Computed values

α-magnesium chloride in R$\bar{3}$m / GW (G0W0@PBE) / computed E$_g$ 8.14 eV [observed: band gap 9.2 eV]